Calculated properties

BiScSTe2, sheet, +3% biaxial strain in its plane | DFT (r2SCAN) (remark: doubtful) | E_vac − E_CBM 5.35 eV